DFT results

We ran r2SCAN+rVV10 on gamma-MoC [P-6m2] and found that its atomic volume is 10 Å^3/atom.

When Sr3Ga3Ge2SbO14 [P321, #150] is calculated with DFT (r2SCAN), the lowest zone-center optical phonon frequency (negative if imaginary) is 49.02 cm^-1, the relative permittivity εr (electronic contribution, averaged over directions) is 3.248, the direction-averaged n(0) is 1.802 and the signed birefringence (nε − nω) is 0.026.

We ran DFT (r2SCAN) on ZrTiPt [Imma] and found that its electron-phonon mass enhancement parameter λ is 0.509 and its 300 K electron mean free path is 2.765 nm.

We ran evGW0@r2SCAN on Ba2LaTaO6 [C2/m, #12] (biaxially strained by -3% in the (001) plane, cell otherwise fixed) and found that its theoretical smallest valence-to-conduction band gap at the same k-point is 5.566 eV.

We ran r2SCAN+D3(BJ) on Rb2WOCl5 [I4mm] (+0.75% uniaxial strain along [001]) and found that its atomic volume is 26 Å^3/atom.

When TaRh2Cu [Pmmm, #47] is calculated with DFT (r2SCAN), the atomic volume is 14 Å^3/atom.

We ran DFT (LDA) on SrCaCd [P4/nmm] and found that its average DOS within approximately ±0.2 eV of the Fermi level is 1.137 states/eV per atom.

We ran GW (G0W0@r2SCAN) on Ag2CaO4 [I41/a, #88] and found that its theoretical electronic band gap is 2.3 eV.

When dimanganese nitride [P63/mmc, #194] is calculated with DFT (r2SCAN), the average DOS within approximately ±0.2 eV of the Fermi level is 0.827 states/eV per atom.

We ran DFT (PBEsol) on Au2Te2Se [C2/m] and found that its lowest zone-center optical phonon frequency (negative if imaginary) is 32.61 cm^-1.

We ran PET-OMAD-S (machine-learned potential) on AuAg3 [P63/mmc, #194] and found that its ΔEf is 0.0 eV per atom.

We ran SevenNet-0 (machine-learned potential) on Sc3Se2S [Immm, #71] ([001] axis strained uniaxially by -1%) (remark: without LO-TO splitting) and found that its highest optical phonon frequency at Γ is 264 cm^-1.

When GeSc2STe3 [R3m, #160] ((0001) plane strained biaxially by -1%) is calculated with rev-vdW-DF2, the average DOS within approximately ±0.2 eV of the Fermi level is 0.267 states/eV per atom.

We ran DFT (LDA) on lithium hexafluoroniobate [Fm-3m, #225] (remark: without LO-TO splitting) and found that its highest optical phonon frequency at Γ is 709 cm^-1.

We ran DFT (r2SCAN) on scandium(III) selenide [Immm, #71] (+1% strain along [010], no Poisson relaxation) (remark: without LO-TO splitting) and found that its highest optical phonon frequency at Γ is 281 cm^-1.

We ran MS-B86bl on SrMoIr [P4/nmm, #129] and found that its average DOS within approximately ±0.2 eV of the Fermi level is 0.823 states/eV per atom.

We ran DFT (LDA) on K2InBiCl6 [R3, #146] and found that its theoretical electronic band gap is 2.3 eV.

We ran DFT (r2SCAN) on Ge5Si [P3m1] (+1.6% uniaxial strain along [0001]) and found that its E_strain is 2.604 meV/atom and its σ (uniaxial, tension positive) is 2.544 GPa.

When nickel germanate [Fd-3m, #227] (under 12 GPa) is calculated with MS-B86bl, the magnetic moment per atom is 0.6 μB per atom.

We ran PET-OMAD-S (machine-learned potential) on Cd3Zn3S5Se [P3m1] and found that its elastic stiffness constant C44 is 19.08 GPa, its νH is 0.344, its longitudinal wave velocity of the polycrystalline aggregate is 4.445 km/s, its polycrystalline transverse sound velocity is 2.166 km/s and its Debye temperature (elastic) is 256.8 K.

When KMgAgTe2 [I-4m2, #119] is calculated with DFT (PBEsol), the Debye temperature (elastic) is 147.3 K.

We ran DFT (PBEsol) on InGa3Sb2As2 [Pm, #6] and found that its longitudinal wave velocity of the polycrystalline aggregate is 4.153 km/s, its polycrystalline transverse sound velocity is 2.337 km/s and its Debye temperature (elastic) is 258.4 K.

When AgHg2InSe2S2 [Cm, #8] is calculated with DFT (LDA), the ΔEf is -0.3 eV per atom.

We ran rVV10 on ZrSnS2Te2 [P3m1, #156] ([11-20] axis strained uniaxially by +0.75%) (remark: without LO-TO splitting) and found that its highest optical phonon frequency at Γ is 281 cm^-1.